Calculated properties

[GGA-PBEsol] NaBa3N [P63/mmc]: density of states N(E) averaged over approximately EF ± 0.4 eV = 0.807 states/eV per atom
[HSE03] Sr₂MgAu₄Ge₃ [No. 115], neutral vacancy on the gold sublattice (V_{Au}) (site 3 of 3), 30-atom simulation cell: density of states N(E) averaged over approximately EF ± 0.4 eV = 0.373 states/eV per atom
[BLYP] zinc germanium arsenide (ZnGeAs₂) [No. 40]: density of states N(E) averaged over approximately EF ± 0.4 eV = 0.117 states/eV per atom
[DFT-LDA] 2H-elemental silver: density of states N(E) averaged over approximately EF ± 0.4 eV = 0.288 states/eV per atom
[r2SCAN+rVV10] Pd₃Al [No. 221]: density of states N(E) averaged over approximately EF ± 0.4 eV = 0.695 states/eV per atom
[GGA-PBEsol] cubic BaFeO₃ [No. 221]: density of states N(E) averaged over approximately EF ± 0.4 eV = 0.252 states/eV per atom, spin polarization near the Fermi level = -23.11 %, maximum spin magnetic moment on a single atom = 2.778 μB
[r2SCAN+rVV10] BaRhZn₂ [No. 160]: density of states N(E) averaged over approximately EF ± 0.4 eV = 0.477 states/eV per atom
[HSE] Pt₄Cu₃Al₃ [No. 156], neutral vacancy on the platinum sublattice (V_{Pt}) (next to 5 Al, 3 Cu and 3 Pt), 30-atom simulation cell: density of states N(E) averaged over approximately EF ± 0.4 eV = 0.287 states/eV per atom
[r2SCAN+rVV10] LiMnPt₂Sn₂ [No. 115]: density of states N(E) averaged over approximately EF ± 0.4 eV = 0.482 states/eV per atom, spin polarization near the Fermi level = -12.50 %, maximum spin magnetic moment on a single atom = 4.152 μB, ΔH_mix relative to LiPtSn (F4̄3m) and MnPtSn (F4̄3m) = 4.424 meV per atom
[GGA-PBEsol] La₂Ir₄InAs₃ [No. 115], neutral vacancy on the arsenic sublattice (V_{As}) (5-fold site), 30-atom simulation cell: density of states N(E) averaged over approximately EF ± 0.4 eV = 0.463 states/eV per atom
[MS1] Ta₄Pt [No. 87]: density of states N(E) averaged over approximately EF ± 0.4 eV = 0.742 states/eV per atom
[HISS] Ba₄AuGa [No. 123], lanthanum atom occupying a barium lattice site (La_{Ba}) (next to 5 Ba and 4 Ga), substitution level 1/16: density of states N(E) averaged over approximately EF ± 0.4 eV = 0.826 states/eV per atom
[vdW-DF-cx] Pb₇Sn₂ [No. 162]: density of states N(E) averaged over approximately EF ± 0.4 eV = 0.470 states/eV per atom
[GGA-PBEsol] Ba₂CuGa₇ [No. 21], aluminum atom occupying a gallium lattice site (Al_{Ga}) (site 1 of 5), substitution level 1/21 (remark: doubtful): density of states N(E) averaged over approximately EF ± 0.4 eV = 0.351 states/eV per atom
[TASK] Hf₃V₂Se₁₀ [No. 2], bismuth atom occupying a selenium lattice site (Bi_{Se}) (site 4 of 5), substitution level 1/20: density of states N(E) averaged over approximately EF ± 0.4 eV = 0.374 states/eV per atom, spin polarization near the Fermi level = 70.11 %, total spin magnetic moment of the cell = 6.257 μB, maximum spin magnetic moment on a single atom = 2.068 μB
[r²SCAN] L10 MnPd [P4/mmm], Mg substituting for Mn, 1 in 16: density of states N(E) averaged over approximately EF ± 0.4 eV = 0.317 states/eV per atom, spin polarization near the Fermi level = -1.30 %, total spin magnetic moment of the cell = 4.562 μB, maximum spin magnetic moment on a single atom = 4.263 μB
[HSE12] Ba5RhAu2 [Pbam], neutral Ba vacancy (next to 2 Rh), 32-atom cell: density of states N(E) averaged over approximately EF ± 0.4 eV = 0.513 states/eV per atom
[r²SCAN] Sr3HfNb2O9 [P4/mmm], neutral Sr vacancy (site 1 of 2), 30-atom cell: density of states N(E) averaged over approximately EF ± 0.4 eV = 0.181 states/eV per atom
[HSE] Ti₆CuZn [No. 123], neutral vacancy on the copper sublattice (V_{Cu}), 32-atom simulation cell (remark: doubtful: the average over energy may be far from the value at the Fermi level itself, and can even change the other way): density of states N(E) averaged over approximately EF ± 0.4 eV = 0.946 states/eV per atom
[GGA-PBEsol] BaAuIn₃ [No. 107], neutral vacancy on the indium sublattice (V_{In}) (5-fold site), 25-atom simulation cell: density of states N(E) averaged over approximately EF ± 0.4 eV = 0.484 states/eV per atom
[DFT-LDA] Zr5Te4 [I4/m]: density of states N(E) averaged over approximately EF ± 0.4 eV = 0.687 states/eV per atom
[GGA-PBEsol] SrCuAs [No. 109], lanthanum atom occupying a strontium lattice site (La_{Sr}), substitution level 1/10: density of states N(E) averaged over approximately EF ± 0.4 eV = 0.300 states/eV per atom
[r²SCAN] CuInGe₂O₆ [No. 146]: density of states N(E) averaged over approximately EF ± 0.4 eV = 0.666 states/eV per atom
[SOGGA] Ca₃MgN [No. 221], phosphorus atom occupying a nitrogen lattice site (P_{N}), substitution level 1/7: density of states N(E) averaged over approximately EF ± 0.4 eV = 0.691 states/eV per atom